rev-vdW-DF2 predicts that the reaction HCHO* → HCO* + H* on Rh(111) precovered with 6.0 Cl per nm² (1.01 nm² cell) (remark: this method missed its lab check on clean surfaces' barriers; any barrier to entering the layer is left out) has a transition-state level on the energy profile, with the gas-phase reactant as zero of -0.46 eV.
RPBE//rev-vdW-DF2 gives the reaction CH3OH* → CH3O* + H* on Mo(110) precovered with 1.7 C6H6 per nm² (1.75 nm² cell) (remark: any barrier to entering the layer is left out) a transition-state level on the energy profile, with the gas-phase reactant as zero of 0.44 eV.
optB88-vdW//rev-vdW-DF2 gives Ru(acac)3* -> Ru(acac)2* + acac* on Ru(0001), NH precoverage 5.7 per nm² (1.59 nm² cell, acac: acetylacetonate) (remark: the same calculation in rev-vdW-DF2 missed its lab check on clean surfaces' barriers; the barrier may be far too high, as the path may not begin at the reactant's lowest pose; any barrier to entering the layer is left out; DFT didn't follow the whole path) a transition-state level on the energy profile, with the gas-phase reactant as zero of -1.35 eV.